Calculations on Ti<sub>2</sub>CSe (space group P6<sub>3</sub>/mmc) with r²SCAN yield a L* of 70, a color coordinate a* of 2, a CIELAB b* of 11 and a CIELAB chroma of 11.

With r²SCAN, we obtain for VNb<sub>2</sub>Ta<sub>5</sub> (space group Pbam) a 5d orbital population per Ta atom (occupied states) of 4.0, a tantalum 5d band centre (filled states only, Fermi level at zero) of -1.74 eV, a 4d orbital population per Nb atom (occupied states) of 4.3, a niobium 4d band centre (filled states only, Fermi level at zero) of -1.77 eV, a 3d orbital population per V atom (occupied states) of 3.8 and a vanadium 3d band centre (filled states only, Fermi level at zero) of -1.47 eV.

With r²SCAN, we obtain for LaGa<sub>3</sub>B<sub>4</sub>O<sub>12</sub> (space group R32) a shear elastic modulus of 63.1 GPa, an elastic modulus (E) of 170 GPa, a Poisson's ratio ν of 0.35, a calculated density of 4.89 g/cm³, a bulk modulus under hydrostatic loading of 178 GPa and a universal anisotropy index A^U of 0.69.

Calculations on ReBiO<sub>4</sub> (space group Cmcm) with r²SCAN yield an ε″ (interband, 0.5 eV) of 1.4, an ε″ (interband, 0.75 eV) of 3.1, an ε″ (interband, 1 eV) of 7.2, an ε″ (interband, 1.25 eV) of 11, an ε″ (interband, 1.5 eV) of 13 and an ε″ (interband, 2 eV) of 5.3.

Calculations on C<sub>6</sub>H<sub>10</sub>Cl<sub>2</sub>N<sub>2</sub> (space group P-1) with r2SCAN+rVV10 yield a heat of formation of -0.29 eV/atom.

With r2SCAN+rVV10 shifted to the HSE06 gap, we obtain for K2Hf2S5 (space group C2/c) a refractive index at 589 nm normal to the ab plane of 2.36, a n<sub>b</sub>(589 nm) of 2.36 and an index of refraction along a at a wavelength of 589 nm of 2.44.

Calculations on Ru<sub>7</sub>Hf<sub>4</sub>As<sub>6</sub> (space group Im-3m) with r²SCAN (remark: metallic, and in good metals electrons carry most of the heat) yield a B/G of 2.33, a v<sub>l</sub> of 5.35 km/s, a transverse sound velocity of 2.80 km/s, an average sound speed v<sub>avg</sub> of 3.13 km/s, a Debye characteristic temperature of 372 K and a lower limit of lattice thermal conductivity of 0.97 W/m·K.

With r2SCAN+rVV10, we obtain for TiZnK<sub>2</sub>Se<sub>4</sub> (space group I-4) an electron effective mass of 1.00 m_0.

With r2SCAN+rVV10, we obtain for C<sub>14</sub>H<sub>40</sub>Si<sub>6</sub> (space group P-1) an average Si Bader charge of 2.88 e, an average C Bader charge of -1.08 e and an average H Bader charge of -0.05 e.

With r²SCAN, we obtain for PtTi<sub>2</sub>P<sub>2</sub> (space group P6<sub>3</sub>/mmc) an abs. cross section per particle volume (small sphere in water, 400–700 nm) of 17 μm²/μm³ and an abs. cross section per particle volume (small sphere in water, 700–1350 nm) of 4.7 μm²/μm³.

With r2SCAN shifted to the HSE06 gap, we obtain for VIrCaO<sub>6</sub> (space group C2/c) a n<sub>∞</sub> of 2.56, an ion-clamped dielectric constant of 6.57, a n(589 nm) of 3.48, a long-wavelength refractive-index anisotropy of 0.570, a birefringence (λ = 589 nm) of 1.422 and a direct-transition absorption onset at α = 1 × 10⁴ cm⁻¹ of 2.07 eV.

Calculations on Sc<sub>6</sub>C<sub>3</sub>P (space group P2<sub>1</sub>/m) with r²SCAN yield a theoretical band gap E<sub>g</sub> of 0.00 eV.